Calculated properties

Task: estimate the DFT-PBEsol result for tetragonal tungsten silicide (-3% [100] uniaxial strain, lateral dimensions fixed).
Answer: lowest optical phonon at the zone centre (negative if imaginary) 280.3 cm⁻¹

Q: What does DFT-PBEsol give for Ge3TiO8 (P2/m) (on the lattice of Ge3SiO8)?
A: The lowest optical phonon at the zone centre (negative if imaginary) is 90.33 cm⁻¹, the mean electronic relative permittivity is 4.920 and the long-wavelength refractive index (mean over directions) is 2.218.

Q: What does DFT (r2SCAN) give for calcite-type vanadium(III) borate?
A: The lowest optical phonon at the zone centre (negative if imaginary) is 250.6 cm⁻¹.

Task: estimate the MACE-MPA-0 (machine-learned potential) result for RuAl₂ (No. 139) (-1.5% [100] uniaxial strain, lateral dimensions fixed).
Answer: lowest optical phonon at the zone centre (negative if imaginary) 236.8 cm⁻¹

Q: What does SevenNet-0+D3(BJ) (machine-learned potential) give for titanium orthosilicate (No. 3)?
A: The lowest optical phonon at the zone centre (negative if imaginary) is 33.90 cm⁻¹.

Task: estimate the DFT-PBE result for BeAu₂ (No. 139).
Answer: lowest optical phonon at the zone centre (negative if imaginary) 48.24 cm⁻¹

Task: estimate the DFT-PBE result for In₅BN₆ (No. 25).
Answer: lowest optical phonon at the zone centre (negative if imaginary) -506.7 cm⁻¹

Task: estimate the SevenNet-l3i5 (machine-learned potential) result for RbCl (Pm-3m) (+2.4% uniaxial strain along [110]).
Answer: lowest optical phonon at the zone centre (negative if imaginary) 71.49 cm⁻¹

Task: estimate the MACE-MPA-0 (machine-learned potential) result for ordered AgCuCl₁.₅Br₀.₅ (No. 25).
Answer: lowest optical phonon at the zone centre (negative if imaginary) -89.80 cm⁻¹

Q: What does MACE-MPA-0 (machine-learned potential) give for lithium gallium disulfide (No. 160)?
A: The lowest optical phonon at the zone centre (negative if imaginary) is 72.38 cm⁻¹.

Q: What does DFT-PBEsol give for Sc2InGaN4 (Pmm2)?
A: The lowest optical phonon at the zone centre (negative if imaginary) is -37.77 cm⁻¹, the mean electronic relative permittivity is 9.299 and the long-wavelength refractive index (mean over directions) is 3.049.

Q: What does PBE+D3 give for fluorite cadmium difluoride (No. 225) (fixed CaF₂ cell)?
A: The lowest optical phonon at the zone centre (negative if imaginary) is 200.4 cm⁻¹, the mean electronic relative permittivity is 2.817, the long-wavelength refractive index (mean over directions) is 1.678 and the birefringence (extraordinary less ordinary index) is 0.000.
Experimentally, unstrained CdF2 (Fm-3m) has a refractive index of 1.53 (at 5500 nm). Experimentally, unstrained CdF2 (fluorite, Fm-3m) has an electronic permittivity of 2.4.